First-principles data

| formula | case | method | remark | result |
|---|---|---|---|---|
| bare Ru(0001) | tricarbonyl(2,3-dimethylbutadiene)ruthenium adsorbed on a full inhibitor layer of acetylacetone (enol) (bound by Hacac → C5H7O2* + ½ H2; 2.5 per nm²), less one molecule per cell,, 1.57 nm² cell | transition-state theory on optB88-vdW//r2SCAN+rVV10 | not checked against measurements; it binds more strongly between the inhibitors; the inhibitors move aside, over an unknown barrier; with estimated vibrations | Arrhenius activation energy of molecular desorption (250 °C) 0.86 eV; log10 of the rate constant of molecular desorption in s⁻¹ (150 °C) 9.5; log10 of the rate constant of molecular desorption in s⁻¹ (250 °C) 11.5; log10 of the rate constant of molecular desorption in s⁻¹ (350 °C) 12.8 |
| amorphous Si3N4 with 4.3 NH2 and 4.3 NH per nm² | hydridodimethylaluminium adsorbed, 1.16 nm² cell | transition-state theory on r2SCAN+rVV10 | not checked against measurements; one patch of a glass that a learned potential made; the slab has a lower form | Arrhenius activation energy of molecular desorption (250 °C) 1.75 eV; log10 of the prefactor of molecular desorption in s⁻¹ (250 °C) 18.8; log10 of the rate constant of molecular desorption in s⁻¹ (150 °C) -2.0; log10 of the rate constant of molecular desorption in s⁻¹ (250 °C) 2.0; log10 of the rate constant of molecular desorption in s⁻¹ (350 °C) 4.7; log10 of the rate constant of molecular desorption in s⁻¹ (450 °C) 6.6 |